Calculated properties

We ran r²SCAN on AuPdRh₂Sc₄ (R-3m) and found that its λ_dip (reflectance) is 480 nm and its reflectivity at the dip is 27 %. We ran r²SCAN on spinel MnS₄Sc₂ and found that its site-averaged Mn spin moment (incl. induced contributions) is 5 μB. When BiTi₄Zn (Cmmm) is calculated with r²SCAN, the Ti 3d partial density of states at the Fermi level per eV per Ti atom is 0.65, the Zn 3d partial density of states at the Fermi level per eV per Zn atom is 0.011, the Bi 6s partial density of states at the Fermi level per eV per Bi atom is 0.007 and the Bi 6p partial density of states at the Fermi level per eV per Bi atom is 0.051. We ran r²SCAN on LaMg8 (I4/mmm) and found that its ρλ product along the least favorable axis is 33.6 ×10⁻¹⁶ Ω m². When BCl₂Hf₂ (R-3m) is calculated with r2SCAN+rVV10, the free-carrier plasma frequency is 4.01 eV, the root mean square (RMS) electron velocity on the Fermi surface is 7.45 ×10⁵ m/s, the ρλ is 22.8 ×10⁻¹⁶ Ω m², the minimum unscreened plasma frequency is 0.42 eV, the largest principal plasma frequency is 4.90 eV and the resistivity–mean free path product along the best axis is 15.3 ×10⁻¹⁶ Ω m². When Pb₂STe (R-3m) is calculated with r2SCAN+rVV10, the mn* parallel to the (001) plane is 0.19 m_0 and the effective electron mass in the c direction is 0.16 m_0. When CoO₄S (Pmn2₁) is calculated with r2SCAN+U, the energy separation to the next valence band of the same spin is 0.12 eV. We ran r²SCAN on LiSnO(AsO4) (C2/c) and found that its nearest-neighbour As–O distance is 1.69 angstrom, its nearest-neighbour Li–O distance is 1.87 angstrom and its nearest-neighbour Sn–O distance is 1.96 angstrom. We ran r²SCAN on HfRu₂Sc (Fm-3m) and found that its free-carrier plasma frequency is 6.19 eV, its root mean square (RMS) electron velocity on the Fermi surface is 7.48 ×10⁵ m/s and its ρλ is 10.2 ×10⁻¹⁶ Ω m². When Ag₂La₂Sc (P4/mbm) is calculated with r²SCAN, the free-carrier plasma frequency is 2.37 eV, the root mean square (RMS) electron velocity on the Fermi surface is 2.28 ×10⁵ m/s, the ρλ is 21.5 ×10⁻¹⁶ Ω m², the minimum unscreened plasma frequency is 2.18 eV, the largest principal plasma frequency is 2.71 eV and the resistivity–mean free path product along the best axis is 15.8 ×10⁻¹⁶ Ω m². When GdMoO5 (P21/c) is calculated with r²SCAN, the electron effective mass for density of states calculations is 5.5 m_0, the effective DOS Nc (T = 300 K) is 3.3e+20 cm^-3, the energy distance to the next-lowest conduction band with the same spin orientation is 0.00 eV, the hole effective mass is 12 m_0, the hole DOS effective mass is 18 m_0 and the effective density of states at the valence band edge at 300 K is 1.9e+21 cm^-3. We ran r2SCAN+rVV10 on Sr2TeS (R-3m) and found that its average atomic basin volume of strontium from Bader analysis is 19.8 Å3, its average atomic basin volume of tellurium from Bader analysis is 49.6 Å3 and its average atomic basin volume of sulfur from Bader analysis is 38.2 Å3. When BMg₃Rh₃Zn₂ (P-62m) is calculated with r²SCAN, the real part of the dielectric constant at a wavelength of 633 nm is 3.2 and the imaginary part of the relative permittivity at 633 nm is 20. When FO₄PZn₂ (C2/c) is calculated with r²SCAN, the energy separation ΔE to the next valence band is 0.12 eV. When B₂CaO₆Zn₂ (P-3) is calculated with r2SCAN+rVV10, the nearest-neighbour B–O distance is 1.37 angstrom, the nearest-neighbour Zn–O distance is 1.89 angstrom and the nearest-neighbour Ca–O distance is 2.34 angstrom. When Cu₆P₅Sr₂ (I4/mmm) is calculated with r²SCAN, the electronic DOS at the Fermi energy is 0.19 per eV per atom.